Calculated properties

Formula; Symmetry; Case; Theory; Remark; Effective activation energy at 300 °C of diffusion by the Y vacancy, formation plus migration (along c) [eV]; Effective activation energy at 300 °C of diffusion by the divacancy, formation plus migration (along c) [eV]; Effective activation energy at 300 °C of diffusion by the Y interstitial, formation plus migration (along c) [eV]
Al3Y; P6_3/mmc; Al-rich by 0.2 at.%; PBEsol + dilute-defect thermodynamics; "the same calculation in r2SCAN missed its lab check on diffusion in compounds; a lower path may exist"; 4.12; 4.25; 7.37